First-principles data

gas-phase ion-pair formation e⁻ + RuH(iPr-amd)(CO)2 → Ru(iPr-amd)(CO)2⁺ + H⁻ + e⁻, iPr-amd: N,N'-diisopropylacetamidinato; PBE0-D3(BJ)//ωB97X-D3(BJ) (remark: not checked against measurements; a ground state's spin is unsure); reaction threshold energy from thermochemistry at 0 K: 9.07 eV
the gas-phase ion-pair formation e⁻ + SbCl2(OtBu) → SbCl(OtBu)⁺ + Cl⁻ + e⁻; r2SCAN-D4//ωB97X-D3(BJ) (remark: not checked against measurements); reaction threshold energy from thermochemistry at 0 K: 7.28 eV
gas-phase dissociative ionization e⁻ + MnCp(CO)(SMe2) → MnCp(SMe2)⁺ + CO + 2 e⁻; ωB97M-V//ωB97X-D3(BJ) (remark: not checked against measurements); reaction threshold energy from thermochemistry at 0 K: 5.81 eV
gas-phase dissociative ionization e⁻ + InF3(SMe2) → InF2(SMe2) + F⁺ + 2 e⁻; CCSD(T)//ωB97X-D3(BJ) (remark: not checked against measurements); reaction threshold energy from thermochemistry at 0 K: 22.11 eV
the gas-phase ion-pair formation e⁻ + InCl2(hmds) → InCl2⁻ + hmds⁺ (rearranged) + e⁻, hmds: bis(trimethylsilyl)amido; r2SCAN-D4//ωB97X-D3(BJ) (remark: not checked against measurements); reaction threshold energy from thermochemistry at 0 K: 5.64 eV
gas-phase DEA of Mg(OH)(Me-amd) giving the Mg(OH)⁻ anion and a neutral Me-amd radical, Me-amd: N,N'-dimethylacetamidinato; r2SCAN-D4//ωB97X-D3(BJ) (remark: not checked against measurements); reaction threshold energy from thermochemistry at 0 K: 3.07 eV
gas-phase ionizing electron–Ni(O₂CH)₂ collision yielding Ni(O₂CH) + O₂CH⁺ + 2e (fragment ion rearranged); CCSD(T)//ωB97X-D3(BJ) (remark: not checked against measurements; a ground state's spin is unsure); reaction threshold energy from thermochemistry at 0 K: 11.77 eV
gas-phase dissociative electron attachment e⁻ + Ge(OH)(iPr-amd) → Ge(OH) + iPr-amd⁻, iPr-amd: N,N'-diisopropylacetamidinato; PBE0-D3(BJ)//ωB97X-D3(BJ) (remark: not checked against measurements); reaction threshold energy from thermochemistry at 0 K: 1.90 eV